Simulation summary

According to r2SCAN+D3(BJ)-ATM, triclinic C4H6N4O3S2 (#2) (at 6 GPa) has a computed E_g (direct) of 3.342 eV. According to DFT-r2SCAN, tetragonal MgSc2GeN4 (#121) (-0.5% [100] uniaxial strain) has a computed E_g (direct) of 3.517 eV. According to TASK, cubic ZrPdPb (#216) (at the lattice parameters of TiPdPb) has a computed E_g (direct) of 1.493 eV. At the PBE0 level, Cs2CuAuCl2Br4 (I4/mmm) (-2% uniaxial strain along [100]) shows a computed E_g (direct) of 1.870 eV. At the OFR2 level, monoclinic Li2HgSnS2Te2 (#5) shows a computed E_g (direct) of 1.227 eV. According to GW (G0W0@PBEsol), Ba2GaNbO6 (P4/mmm) (-1.6% uniaxial strain along [100]) has a computed E_g (direct) of 2.788 eV. At the HSE06+D3(BJ) level, rhombohedral BiSbSeTe2 (#160) shows a computed E_g (direct) of 0.431 eV. According to DFT-HSE06, tetragonal CS2 (#136) has a computed E_g (direct) of 3.795 eV. At the PBEsol0 level, Zr2HfS2Se4 (P3m1) (-0.75% biaxial strain in the (0001) plane) shows a computed E_g (direct) of 2.318 eV and a median energy of optical transitions of 5.396 eV. According to GW (G0W0@r2SCAN), rhombohedral La2CdPtO6 (#148) (+2.4% axial strain along [1-100] at fixed cross-section) has a computed E_g (direct) of 3.299 eV. According to GW (G0W0@r2SCAN), rhombohedral MgBe4SSe4 (#160) (biaxially strained by +2% in the (10-10) plane) has a computed E_g (direct) of 4.082 eV. At the DD-PBE0 level, Al3LuSc2O9 (P3m1) shows a computed E_g (direct) of 4.612 eV.